Crystal; Symmetry; System; Method; N(E) within ~0.4 eV of EF [states/eV per atom]
TiW2NbSi4; Pmm2; neutral W vacancy (next to 6 Si, 4 Ti and 2 W), 32-atom cell; r2SCAN meta-GGA; 0.491